{"formula": "Ti3V2N4", "sg": "C2/m", "xc": "r2SCAN", "smallest interatomic separation [Å]": 1.967}
{"formula": "AuSn4Sb", "sg": "C2/c", "xc": "PBEsol", "smallest interatomic separation [Å]": 2.740}
{"formula": "double perovskite La2ZnPtO6", "xc": "r2SCAN", "smallest interatomic separation [Å]": 2.026}
{"formula": "Tl6SePo2", "sg": "C2/m", "xc": "PBEsol", "smallest interatomic separation [Å]": 2.990}
{"formula": "PdAgF4", "sg": "C2/m", "xc": "PBEsol", "smallest interatomic separation [Å]": 1.956}
{"formula": "IrP2", "sg": "P21/c", "xc": "r2SCAN", "smallest interatomic separation [Å]": 2.224}
{"formula": "BiSb3Se6", "sg": "P21/m", "xc": "HSE06", "smallest interatomic separation [Å]": 2.556}
{"formula": "Mg2TaN3", "sg": "C2/m", "xc": "r2SCAN", "smallest interatomic separation [Å]": 2.091}
{"formula": "MgZn2", "sg": "C2/c", "xc": "r2SCAN", "smallest interatomic separation [Å]": 2.693}
{"formula": "Mg2Sn2GeO8", "sg": "C2/m", "xc": "HSE06", "smallest interatomic separation [Å]": 1.865}
{"formula": "WCr4", "sg": "I4/m", "case": "(110) slab, 9.2 Å thin film", "xc": "r2SCAN", "remark": "doubtful", "smallest interatomic separation [Å]": 2.211}
{"formula": "Sc5ZrSb6", "sg": "C2/m", "xc": "r2SCAN", "smallest interatomic separation [Å]": 2.932}
{"formula": "MgRh2Zn3", "sg": "P2_1/m", "xc": "r2SCAN", "smallest interatomic separation [Å]": 2.542}
{"formula": "FeNi4", "sg": "C2/m", "xc": "PBEsol", "smallest interatomic separation [Å]": 2.451}
{"formula": "YAgS2", "sg": "C2/m", "xc": "HSE06", "smallest interatomic separation [Å]": 2.491}
{"formula": "MgCd2ZnO4", "sg": "C2/m", "xc": "r2SCAN", "smallest interatomic separation [Å]": 2.145}
{"formula": "CdHg2Te3", "sg": "Cc", "xc": "r2SCAN", "smallest interatomic separation [Å]": 2.837}
{"formula": "Ag4Cu3", "sg": "C2/m", "xc": "r2SCAN", "smallest interatomic separation [Å]": 2.478}
{"formula": "Ga2AlB2P5", "sg": "Cm", "xc": "HSE06", "smallest interatomic separation [Å]": 1.972}
{"formula": "MgCd4Se2Te3", "sg": "Cm", "xc": "HSE06", "smallest interatomic separation [Å]": 2.577}
{"formula": "CuGe2As3", "sg": "Cc", "xc": "r2SCAN", "smallest interatomic separation [Å]": 2.339}
{"formula": "Rb2AuCuTe2", "sg": "C2/m", "xc": "HSE06", "smallest interatomic separation [Å]": 2.470}
{"formula": "Rb2In2As2O", "sg": "C2/m", "xc": "HSE06", "smallest interatomic separation [Å]": 2.082}
{"formula": "BaAgVTe3", "sg": "P21/m", "xc": "r2SCAN", "smallest interatomic separation [Å]": 2.770}
{"formula": "Pd8Au3", "sg": "C2/m", "xc": "r2SCAN", "smallest interatomic separation [Å]": 2.792}
{"formula": "Hg3ZnS4", "sg": "Cm", "xc": "HSE06", "smallest interatomic separation [Å]": 2.350}
{"formula": "CoNiInSb", "sg": "P21", "xc": "r2SCAN", "smallest interatomic separation [Å]": 2.510}
{"formula": "CsHgBrI2", "sg": "P21/m", "xc": "HSE06", "smallest interatomic separation [Å]": 2.617}
{"formula": "Hg2As3Br", "sg": "C2/c", "xc": "r2SCAN", "smallest interatomic separation [Å]": 2.438}
{"formula": "Na2ZnPH", "sg": "P21/m", "xc": "HSE06", "smallest interatomic separation [Å]": 1.744}
{"formula": "CsRbBi2S4", "sg": "C2", "xc": "r2SCAN", "smallest interatomic separation [Å]": 2.539}
{"formula": "Sn5Se6", "sg": "C2/m", "xc": "PBEsol", "smallest interatomic separation [Å]": 2.840}